## aluminum selenate (space group Pbcn, No. 60)
DFT (r2SCAN) results
formation enthalpy: -1.4 eV atom⁻¹
lab value: Al2(SeO4)3 (phase not stated): formation enthalpy -2561.7 kJ/mol (298.15 K, crystallinity not checked, solution calorimetry)

## terbium osmium boride TbOsB2 (space group Pnma, No. 62)
DFT (r2SCAN) results
formation enthalpy: -0.6 eV atom⁻¹